Simulation summary

According to transition-state theory on rev-vdW-DF2//r2SCAN+rVV10, tricarbonyl(1,3-cyclohexadiene)ruthenium adsorbed on a full inhibitor layer of pyridine (bound by pyridine → pyridine*; 2.5 per nm²), less one molecule per cell, on bare Ru(0001) (1.57 nm² cell) (remark: not checked against measurements; with estimated vibrations) has an activation energy of non-dissociative desorption at 250 °C (Arrhenius) of 3.41 eV, a base-10 logarithm of the rate constant for desorption of the intact molecule in s⁻¹ at 150 °C of -19.7, a base-10 logarithm of the rate constant for desorption of the intact molecule in s⁻¹ at 250 °C of -11.9 and a base-10 logarithm of the rate constant for desorption of the intact molecule in s⁻¹ at 350 °C of -6.7.
According to transition-state theory on rev-vdW-DF2//r2SCAN+rVV10, (1-ethyl-1,4-cyclohexadiene)(ethylbenzene)ruthenium adsorbed on a full inhibitor layer of acetic acid (bound by AcOH + NH2* → C2H3O2* + NH3; 4.3 per nm²), less one molecule per cell, on amorphous Si3N4 film surface with NH2 and NH site densities of 4.3 and 4.3 nm⁻², respectively (1.16 nm² cell) (remark: not checked against measurements; crowded by its periodic images; one patch of a glass that a learned potential made; the slab has a lower form; with estimated vibrations) has an activation energy of non-dissociative desorption at 250 °C (Arrhenius) of 0.76 eV, a base-10 logarithm of the rate constant for desorption of the intact molecule in s⁻¹ at 150 °C of 10.0, a base-10 logarithm of the rate constant for desorption of the intact molecule in s⁻¹ at 250 °C of 11.8 and a base-10 logarithm of the rate constant for desorption of the intact molecule in s⁻¹ at 350 °C of 12.9.
According to transition-state theory on r2SCAN+rVV10, tricarbonyl(trimethylenemethane)ruthenium adsorbed on bare iridium(111) (1.02 nm² cell) (remark: the adsorbed molecule has a nearly broken bond) has an activation energy of non-dissociative desorption at 250 °C (Arrhenius) of 3.57 eV, a log10(A_des / s⁻¹) for molecular desorption at 250 °C of 18.7, a base-10 logarithm of the rate constant for desorption of the intact molecule in s⁻¹ at 150 °C of -23.9, a base-10 logarithm of the rate constant for desorption of the intact molecule in s⁻¹ at 250 °C of -15.7, a base-10 logarithm of the rate constant for desorption of the intact molecule in s⁻¹ at 350 °C of -10.2 and a base-10 logarithm of the rate constant for desorption of the intact molecule in s⁻¹ at 450 °C of -6.2.
According to transition-state theory on HSE06-D3(BJ)//r2SCAN+rVV10, MoF6 adsorbed on amorphous Si2N2O slab bearing NH2 (1.7 nm⁻²), OH (3.4 nm⁻²) and NH (3.4 nm⁻²) (1.18 nm² cell) (remark: not checked against measurements; includes a surface proton's move; one patch of a glass that a learned potential made; the slab has a lower form) has an activation energy of non-dissociative desorption at 250 °C (Arrhenius) of 1.11 eV, a base-10 logarithm of the rate constant for desorption of the intact molecule in s⁻¹ at 150 °C of 5.3, a base-10 logarithm of the rate constant for desorption of the intact molecule in s⁻¹ at 250 °C of 7.8, a base-10 logarithm of the rate constant for desorption of the intact molecule in s⁻¹ at 350 °C of 9.6 and a base-10 logarithm of the rate constant for desorption of the intact molecule in s⁻¹ at 450 °C of 10.8.